## Hf2CTe (R-3m)
WC results
DOS within ~0.2 eV of EF: 0.335 states/eV per atom
mean carrier speed at the Fermi energy: 3.758 10⁵ m/s